crystal; symmetry; case; functional; remark; result
amorphous SiO2 sandwiched between TaN(001) electrodes with 4.0 additional O atoms/nm²; -; "O atom (bonded to 1 Si at 1.60 Å and 1 Ta at 1.88 Å with an angle of 176°; 3.1 Å from the defect's centre; 1.8 Å into the amorphous SiO2 from the electrode's outer plane) at O on N's site (in the electrode's outer plane) in a stack"; r2SCAN; one small model of the interface; "ground-state Bader charge of O -1.46 e; electron gain on the core-hole atom in bands within about 1 eV of the Fermi level -0.02"
hexagonal aluminum nitride; P6_3mc; cleavage along a (10-10) plane doped with Te at N sites, hexagonal wurtzite, tellurium at 1.62 atoms per nm² or 1 per 4 primitive cells in the plane, uncharged cell, to be split between atomic planes 1.79 Å apart exposing Al and N on both surfaces, Te embedded in the host before separation; r2SCAN; -; "partial charge on tellurium from Bader analysis -1.54 e; d_min(Te-Al) 2.406 angstrom; magnetic moment on the Te atom 0.00 Bohr magnetons; out-of-plane expansion at the sheet 0.21 angstrom"
surface reaction SiH2F_ads → SiHF_ads + H_ads on single-crystal Pt(111); -; -; harmonic transition-state theory on rev-vdW-DF2; "this method missed its lab check on barriers; the saddle is mainly another motion than the bond's breaking"; "log10 k_fwd (s⁻¹) at 200 °C 12.1; log10 k_fwd (s⁻¹) at 300 °C 12.1; log10 k_fwd (s⁻¹) at 400 °C 12.1; log10(k_rev/s⁻¹) at 300 °C, per site at unit coverages 2.4"
the reaction CH3CH2I* → CH3CHI* + H* on Ir(111) precovered with 1.9 (EtCp) per nm²; -; 1.61 nm² cell; optB88-vdW//rev-vdW-DF2; "the same calculation in rev-vdW-DF2 missed its lab check on clean surfaces' barriers; a reactant or product has no intact minimum; the clean surface's cell may differ in width"; difference in gas-referenced transition-state energy between the covered and clean surfaces (covered − clean) 0.41 eV
Na segregated to the coincidence interface between Mo(001) and TiN(001); -; 1 solute per 0.79 nm², 8:9 surface unit cell match, twist angle 45°, TiN strain -0.7% and -0.7%; RPBE; "the same calculation in r2SCAN missed its lab check; an idealized interface, with no sites tried inside the TiN"; change in Griffith work of interfacial separation per solute atom (Rice-Wang, negative if embrittling), solute on the TiN fracture surface -0.86 eV
reaction Al(N(CH3)2)3* → Al(N(CH3)2)2* + N(CH3)2* on Al-terminated θ-CuAl2(001) precovered with 2.2 Me-amd per nm²; -; 1.83 nm² cell, Me-amd: N,N'-dimethylacetamidinate; harmonic transition-state theory on optB88-vdW//rev-vdW-DF2; "the same calculation in rev-vdW-DF2 missed its lab check on clean surfaces' barriers; the layer rearranges into a higher form than its reference, and a lower one may exist; the layer has a lower arrangement that the search missed; may be too fast, as any rise to the separated fragments isn't counted"; "log10 k_fwd (s⁻¹) at 200 °C 1.1; log10 k_fwd (s⁻¹) at 300 °C 3.2; log10 k_fwd (s⁻¹) at 400 °C 4.8"
substitutional C on an O site with added H near the amorphous HfO2/amorphous In3GaZn2O8 interface; -; distance from interface 1 into the amorphous In3GaZn2O8: 0.5 Å; HISS; "one site in one model; a metastable level in HSE06; the glass itself may hold the carrier; the passivant doesn't stay bonded at the defect; includes a wider rearrangement of the stack; the same calculation in HSE06 missed its lab check"; Fermi level above the amorphous In3GaZn2O8 VBM at which charge states +5 and +4 have equal formation energy 3.19 eV
4H-silicon carbide; -; V_Si–Ge_Si center, Si(h)–Si(h) pair, M = 2 μB (q = 0), M = 3 μB (q = -1), metastable at q = 0; r2SCAN; "the same atoms are lower as another defect; may be a broken-symmetry spin state; the pair isn't bound at some charges; this method missed its lab check"; "acceptor level (-/0) above Ev 0.87 eV; acceptor level (-/0) below Ec 1.74 eV"
amorphous In-Zn oxide (In:Zn = 5:1); -; "O atom (bonded to 3 In; 3.12 Å from the defect) at an O vacancy (charge +2; the missing O was bonded to 3 In; nearest metals In at 2.3 Å, In at 2.4 Å, In at 2.4 Å, In at 3.2 Å and In at 3.5 Å)"; LAK on r²SCAN geometries; "such values missed their lab check; a learned potential made the glass"; NQCC C_Q for ¹⁷O 5.72 MHz
(2×2) reconstruction of clean GaAs(111)A; -; "reaction H2O(g) → OH* + H* (dissociative adsorption; OH goes to the Ga atom and H to the As atom) at two bonded surface atoms (bare Ga and bare As), slab model with a 1.66 nm² lateral cell"; transition-state theory on r²SCAN+rVV10; this method missed its lab check on barriers; "log10 of the gas-surface reaction rate in s⁻¹ per free site at a reactant gas pressure of 1 Torr and 400 °C -2.3; log10 of the gas-surface reaction rate in s⁻¹ per free site at a reactant gas pressure of 1 Torr and 550 °C -1.4; log10 of the gas-surface reaction rate in s⁻¹ per free site at a reactant gas pressure of 1 Torr and 700 °C -0.7; log₁₀ of the first-order rate constant for reaction from the adsorbed state, in s⁻¹, at 400 °C 3.8; log₁₀ of the first-order rate constant for reaction from the adsorbed state, in s⁻¹, at 550 °C 5.3; log₁₀ of the first-order rate constant for reaction from the adsorbed state, in s⁻¹, at 700 °C 6.3"
monoclinic BiSbTe3; P2/m; point defect B_i, ordered structure, atoms exchanged with the bulk elements; rev-vdW-DF2 with HSE06 band edges; "an unsure finite-size correction; a lower state may be missing; not checked against measurements"; "formation energy with the Fermi level at midgap 2.26 eV; thermodynamically stable charge state at EF = E_VBM + Eg/2 1 e"
amorphous In-Ga oxide (In:Ga = 1:2); -; O atom (bonded to 1 In and 2 Ga at 1.88 to 2.11 Å), defect-free, quenched sample 7; r²SCAN with semicore states; "such values missed their lab check; a learned potential made the glass"; NQCC C_Q for ¹⁷O 5.08 MHz